Simulation summary

## As₂Ga₄PSb in I4̄2m
PET-OMat-S (machine-learned potential) results
single-crystal elastic constant C44: 50.06 GPa
Poisson's ratio νH in the Hill approximation: 0.229
Vickers hardness (empirical model): 5.802 GPa
longitudinal wave speed cL in a polycrystal: 4.705 km s⁻¹
vt (polycrystal): 2.789 km s⁻¹
θD^el: 316.9 K